DFT results

an overlayer of CO on the Si-terminated hexagonal MoSi₂(10-11) surface (1.07 nm² cell) was studied in RPBE//rev-vdW-DF2 (remark: not checked against measurements; the surface itself rearranges), where its average E_ads at 11.2 adsorbates/nm², negative for exothermic adsorption equals -0.16 eV.
Pt on W's site in 2H-WSe2 (P63/mmc) was studied in r2SCAN+rVV10, where its QTAIM charge of the Pt atom with the defect in the +1 charge state equals -0.08 e, its QTAIM charge of the Pt atom with the defect in the -1 charge state equals -0.08 e and its QTAIM charge of the Pt atom with the defect in the -2 charge state equals -0.08 e.
An interstitial Ti atom (Tiᵢ) in sphalerite ZnSe was studied in r2SCAN with HSE06 band edges (remark: a lower state may be missing), where its no-phonon line energy for hole trapping by the defect in charge state +1 equals 1.42 eV, its relaxation energy E_rel (hole capture, initial charge +1) equals 0.28 eV, its avg. phonon energy (h⁺ capture at q = +1) equals 24 meV, its lower limit of the Huang-Rhys parameter for hole capture at q = +1 equals 11.4, its classical barrier ΔEb for non-radiative hole capture in the +1 charge state equals 1.18 eV and its full width at half maximum of the emission band at 300 K for hole capture at charge +1 equals 0.29 eV.
the aqueous reaction Si(CH3)2(OSiH3)2 + H3PO4 → Si(CH3)2(OSiH3)(OP(O)(OH)2) + SiH3(OH) (undissociated molecules at 1 mol/L in pure water, no explicit solvent) was studied in LC-ωPBE-D3(BJ)/SMD//B3LYP-D4 (remark: checked against only a few measurements), where its ΔG of reaction (25 °C) equals 3.5 kJ/mol.